Computed values

DFT (r2SCAN) predicts that a Zn atom (neighbours O at 1.96, 1.97, 1.99 and 2.02 Å; nearest metal In at 2.96 Å; 2.57 Å from the defect) at interstitial H (charge +1; as a hydroxyl; nearest metals Zn at 2.6 Å, Zn at 2.6 Å and In at 3.1 Å) in amorphous InGaZnO4 of low density (4.75 g/cm³) (remark: such values missed their lab check; a learned potential made the glass; the sign means little, as η is near 1) has a quadrupole coupling C_Q of ⁶⁷Zn of 9.4 MHz and a field-gradient asymmetry η of 0.99.